First-principles data

the reaction Ir(C2H4)* → Ir* + C2H4* on Al/Ir-terminated IrAl(110) / harmonic transition-state theory on r2SCAN+rVV10//rev-vdW-DF2 (remark: the same calculation in rev-vdW-DF2 missed its lab check on barriers; no saddle was found on the path) / log10 of the forward rate constant in s⁻¹ (200 °C) 0.7 / log10 of the forward rate constant in s⁻¹ (300 °C) 2.9 / log10 of the forward rate constant in s⁻¹ (400 °C) 4.4 / log10 of the backward rate constant in s⁻¹ (300 °C, per site at unit coverages) 7.1
bixbyite Y2O3, Si on the Y site (SiY), charge -1, C1 symmetry, local vibrational mode: the 2nd highest of 3, mainly a stretch of O-Si / r2SCAN (remark: its lab check passed, but had no case like this) / harmonic wavenumber 758 cm-1 / harmonic wavenumber (³⁰Si in place of ²⁸Si at the defect's Si) 748 cm-1 / harmonic wavenumber (¹⁸O in place of ¹⁶O at an O 1.70 Å from the defect's Si) 737 cm-1
OH-functionalized amorphous SiO2 at 4.1 OH/nm², etch step (*O)3SiF + CH3F(g) → (*O)2SiF2 + *OCH3 (CH3F breaking the Si-O back bond), at the silicon atom that originally has one 1.58 Å Si-F bond and 1.60, 1.61 and 1.63 Å Si-O bonds, losing the 1.63 Å bond, 1.45 nm² per cell / r2SCAN+rVV10 (remark: one patch of a glass that a learned potential made; one site of one small amorphous model; the reference surface relaxed to a lower form; the surface is metastable, as it has a lower form) / highest occupied level of the slab (before the step, relative to vacuum) -8.31 eV / lowest unoccupied level of the slab (before the step, relative to vacuum) -2.09 eV / change in the cell's outward dipole (at the transition state, from the surface before the step) -0.13 e Å
formation of the IrOF2⁺/O⁻ ion pair in electron collisions with free IrO2F2 molecules / PBE0-D3(BJ)//ωB97X-D3(BJ) (remark: not checked against measurements) / thermochemical threshold energy at 0 K 12.26 eV
bare ruthenium(0001) versus amorphous SiO2, OH coverage 4.1 nm⁻², initial uptake of (1-ethyl-1,4-cyclohexadiene)(ethylbenzene)ruthenium after the inhibitor acetic acid (100 Pa; a full layer wherever it stays), precursor supplied at 10 Pa / transition-state theory on rev-vdW-DF2//r2SCAN+rVV10 (no better than guessing on published processes) (remark: this method missed its lab check on sticking probabilities; first steps on ideal surfaces, not a film's selectivity; one patch of a glass that a learned potential made; the reference surface relaxed to a lower form; the slab has a lower form; this approach missed its lab check on selectivity; uptake on Ru(0001) is rough; uptake on SiO2 is rough) / log10 of the uptake rate on Ru(0001) over that on SiO2 (150 °C) -13.8
a-InGaZnO (In:Ga:Zn = 4:1:1), O atom (neighbours Zn at 1.98 Å (which has 5 O), In at 2.13 Å (4 O), In at 2.16 Å (6 O), In at 2.22 Å (6 O); 2.96 Å from the defect) at an O vacancy (charge 0; the missing O was bonded to 2 In, 1 Ga and 1 Zn; nearest metals Ga at 1.3 Å, In at 2.0 Å, In at 2.4 Å, Zn at 2.5 Å and In at 3.5 Å) / r2SCAN ΔSCF (remark: not checked against measurements; a learned potential made the glass) / core-level O 1s binding-energy shift (relative to its element's mean in the defect-free film) 0.05 eV
extra La atom in hydrogenated amorphous silicon carbide (SiC:H) with 42% H, charge state q = +2, electron chemical potential at midgap, average over the cells' most stable sites / DD-PBE0 on r2SCAN geometries (remark: not checked against measurements; the glass is a bond-switching model; charge or spin leaves the guest in some cells) / solution energy (against a free La atom) -2.01 eV
initially clean β-Si3N4(10-10) with 6.0 N/nm² replaced by F (3 F per N), 1.32 nm^2 surface supercell / r2SCAN+rVV10 (remark: a rebuilt layer, which a real surface needn't reach) / mean Bader charge (added F bonded to 1 Si) -0.86 e / mean F-Si bond length (added F bonded to 1 Si) 1.569 Å
Bi(NMe2)3 adsorbed on hydroxylated α-Al2O3(0001), with 15.3 bridging OH per nm², molecular adsorption, coverage 0.73 nm⁻² / r2SCAN+rVV10 / net Bader charge on the adsorbate 0.09 e / vacuum level shift on adsorption 0.15 eV
the reaction AlH(iPr-amd)* → Al(iPr-amd)* + H* on Cu(111), iPr-amd: N,N'-diisopropylacetamidinate / r2SCAN+rVV10//rev-vdW-DF2 (remark: this method puts whole depositions too far uphill) / reaction energy (each species adsorbed separately) -0.12 eV
amorphous In-Ga-Zn oxide (In:Ga:Zn = 5:1:3), Zn atom (bonded to 4 O; 3.74 Å from the defect) at an O vacancy holding two H (charge 0; as two H on metals; the missing O was bonded to 3 In and 1 Ga; nearest metals Ga at 1.9 Å, In at 2.3 Å, In at 2.3 Å, In at 2.4 Å and In at 3.5 Å) / LAK on r2SCAN geometries (remark: such values missed their lab check; a learned potential made the glass; the sign means little, as η is near 1) / quadrupole coupling C_Q of ⁶⁷Zn 15.8 MHz
gaseous IrF(CO)3, name: tricarbonylfluoroiridium / ωB97M-V//ωB97X-D3(BJ) / C 2p share of the extra electron's orbital in the relaxed anion 62 % / O 2p share of the extra electron's orbital in the relaxed anion 23 % / Ir 5d share of the extra electron's orbital in the relaxed anion 4 % / share of the extra electron's orbital in the relaxed anion that lies outside the free atoms' occupied shells 8 % / root-mean-square radius of the extra electron's orbital in the relaxed anion 2.4 Å
unimolecular decomposition of CHF2Cl(g) to CHF2(g) and Cl(g) / PBE0-D3(BJ)//ωB97X-D3(BJ) (remark: not checked against measurements) / bond dissociation energy at 0 K 3.60 eV
the gas-phase oxidative addition Ir(acac)(CO)2 + CH4 → IrH(acac)(CH3)(CO)2, acac: acetylacetonate / r2SCAN-D4//ωB97X-D3(BJ) (remark: the same calculation in ωB97M-V missed its lab check on activation energies) / activation enthalpy at 298 K (from separated reactants, singlet path) 159.5 kJ/mol
reaction Si(CH3)(OC(CH3)(CHC(CH3)(O)))* → acac* + SiCH3* on Ir(111), acac: acetylacetonate / rev-vdW-DF2 (remark: not checked against measurements) / reaction energy (each species adsorbed separately) 0.21 eV
a-InGaZnO4 at a low density of 4.75 g/cm³, Zn atom (bonded to 4 O; to 5 O without the defect; 2.51 Å from the defect) at an O vacancy holding one H (charge +1; as H on metal; the missing O was bonded to 1 In, 2 Ga and 1 Zn; nearest metals Ga at 1.9 Å, Ga at 2.2 Å, In at 2.3 Å, Zn at 2.5 Å and Ga at 3.0 Å) / HSE06 on r2SCAN geometries (remark: such values missed their lab check; a learned potential made the glass) / quadrupole coupling C_Q of ⁶⁷Zn -23.1 MHz
dissociative (e,2e) reaction of gas-phase CFBr leading to neutral CF and the Br⁺ ion / ωB97M-V//ωB97X-D3(BJ) / thermochemical threshold energy at 0 K 14.36 eV
the gas-phase reaction GaEt3(NH2Me) → GaEt3 + MeNH2 / a collision-limit estimate on ωB97M-V//PBE0-D3(BJ) (remark: not checked against measurements) / log10 of an upper bound on the high-pressure rate constant in s⁻¹ (200 °C) 9.6 / log10 of an upper bound on the high-pressure rate constant in s⁻¹ (300 °C) 11.1 / log10 of an upper bound on the high-pressure rate constant in s⁻¹ (400 °C) 12.2
cyclo[CH2CH2CH2CH2CHCH] adsorbed on Si-terminated C49-TiSi2(021) (axes a < c < b) / r2SCAN+rVV10//rev-vdW-DF2 (remark: the same calculation in rev-vdW-DF2 missed its lab check on binding energies) / harmonic free energy of adsorption at 10 Pa (200 °C) -0.01 eV / harmonic free energy of adsorption at 10 Pa (300 °C) 0.27 eV / harmonic free energy of adsorption at 10 Pa (400 °C) 0.55 eV
the gas-phase dissociative ionization e⁻ + AlMe2(NEt2) → AlMe(NEt2) + CH3⁺ + 2 e⁻ / PBE0-D3(BJ)//ωB97X-D3(BJ) (remark: not checked against measurements) / thermochemical threshold energy at 0 K 13.41 eV
gas-phase EI fragmentation MoO2Br2 + e⁻ → [MoOBr2]⁺ + O + 2e⁻ / PBE0-D3(BJ)//ωB97X-D3(BJ) (remark: not checked against measurements) / thermochemical threshold energy at 0 K 14.79 eV
bare TiN(100), reaction [C4H9O3P]H* + Mo(NtBu)2(NMe2)2 → [C4H9O3P]Mo(NtBu)2(NMe2)* + HNMe2 (Mo(NtBu)2(NMe2)2 = bis(tert-butylimido)bis(dimethylamido)molybdenum) at a full inhibitor layer of butylphosphonic acid (bound by BuPO3H2 → PC4H10O3* + ½ H2; 5.6 per nm²), 1.78 nm² cell / optB88-vdW//r2SCAN+rVV10 (remark: not checked against measurements; from a constrained structure, not a true saddle) / transition-state energy (relative to the separated reactants) 8.63 eV
ZrCo2Si2 [I4/mmm, #139] / PBEsol (remark: not checked against measurements) / Fermi surface area summed over both spins 25.1 Å⁻² / mean Fermi velocity 4.85 ×10⁵ m/s / density of states at the Fermi level 0.461 states/(eV atom)
gaseous RuOBr, name: bromooxoruthenium / B2GP-PLYP-D3(BJ)//ωB97X-D3(BJ) (remark: not checked against measurements; a ground state's spin is unsure; lacks the spin-orbit correction) / vertical ionization energy 9.18 eV